Calculated properties

amorphous In3GaZn2O8 with an amorphous HfO2 overlayer, Zn atom (bonded to 2 O at 1.96 to 2.06 Å and 1 Hf at 3.06 Å; 1.5 Å from the defect's centre; 1.0 Å into the amorphous In3GaZn2O8 from the interface) at an O vacancy (charge 0; 0.1 Å into the amorphous HfO2 from the interface) in a stack; HSE06 hybrid DFT (remark: one small model of the interface); q_Zn (IAO, ground state) 1.04 e